Computed values

* CdSe₃I₂ (P1̄): r²SCAN ΔHf -0.31 eV/atom
* α-YC₂: r2SCAN+rVV10 ΔHf -0.38 eV/atom; vs observed: formation enthalpy -27 kcal/mol (298 K)
* Nb₂SiTe₄ (P2₁/c): r²SCAN ΔHf -0.56 eV/atom
* CrSi₂P₄ (R3m): r²SCAN ΔHf -0.24 eV/atom